Simulation summary

crystal; space group; functional; result
BaPd4Ga6 intermetallic; P-6m2; r2SCAN; "states at the Fermi level per eV per atom of its element (Ba 5d) 0.31; states at the Fermi level per eV per atom of its element (Pd 4d) 0.20; states at the Fermi level per eV per atom of its element (Ga 4s) 0.077; states at the Fermi level per eV per atom of its element (Ga 4p) 0.27"
Mg6ZnGa2; C2/m; r2SCAN; "field gradient Vzz (Zn) -2.07 ×10²¹ V/m²; field gradient's asymmetry (Zn) 0.55; quadrupole coupling size (Zn) 6.11 MHz; highest NQR line (Zn) 1.74 MHz; field gradient Vzz (Ga) -0.66 ×10²¹ V/m²; field gradient's asymmetry (Ga) 0.49"
Sr2Au4Sn3Bi intermetallic; P-4m2; r2SCAN; states at Fermi level with spin-orbit coupling 0.38 per eV per atom
titanium tantalum boride TiTa2B2; P4/mbm; r2SCAN; "states at Fermi level with spin-orbit coupling 0.59 per eV per atom; cohesive energy with spin-orbit coupling 7.14 eV/atom"
MoCaSbO6; C2/c; HSE06; sizes of the largest moments within atomic spheres (Mo) 0.51 μB
RbFeBP2O9H; P2_1/c; r2SCAN+U; volume 12.5 Å³/atom
rubidium thallium silver chloride RbTlAgCl6; C2; r2SCAN+rVV10 shifted to the HSE06 gap; "refractive index at long wavelengths 1.88; electronic permittivity 3.53; refractive index at 589 nm 2.07; birefringence at long wavelengths 0.235; birefringence at 589 nm 0.316; onset of direct absorption at 1 per μm 1.72 eV"
cesium yttrium thorium telluride Cs3YTh2Te6; C2/m; r2SCAN+rVV10; formation energy -1.48 eV/atom
Ca3GeCl8; R-3m; r2SCAN+rVV10 shifted to the HSE06 gap; "refractive index at long wavelengths 1.82; electronic permittivity 3.30; refractive index at 589 nm 1.86; birefringence at long wavelengths 0.070; birefringence at 589 nm 0.076; Abbe number 27"
Cs3Br3F; C2/m; HSE06; theoretical band gap 2.33 eV
CaY5Ag6; Cmmm; r2SCAN; "unscreened plasma energy of free electrons 4.40 eV; least unscreened plasma energy over polarisations 4.17 eV; lowest plasmon 11.30 eV; plasmonic quality −ε1/ε2 at 633 nm 0.83; sunlight absorbed by an opaque piece 36 %; daylight through a 10 nm film 56 %"
lithium thallium molybdenum chloride LiTlMoCl6; C2; r2SCAN+U+rVV10; "energy above hull 65 meV/atom; density 3.57 g/cm³; formation energy with spin-orbit coupling -1.290 eV/atom"
C19H16FN3O; P-1; r2SCAN+rVV10; "electrons per atom (filled shells, N 2p) 3.1; band centre from the valence band top (filled shells, N 2p) -4.46 eV; electrons per atom (filled shells, F 2p) 5.3; band centre from the valence band top (filled shells, F 2p) -5.81 eV"
Ti4Rh3Zn intermetallic; P4/mmm; r2SCAN; "wavelength (dip in reflectance) 470 nm; reflectance (dip in reflectance) 48 %"
CaCuScTe3; Cmcm; r2SCAN+rVV10; "nearest neighbours (Cu–Te) 2.59 Å; nearest neighbours (Sc–Te) 2.93 Å; nearest neighbours (Ca–Te) 3.22 Å"
ZrTaIr2 intermetallic; Pmma; r2SCAN; "permittivity at 633 nm (ε1) 8.0; permittivity at 633 nm (ε2) 25"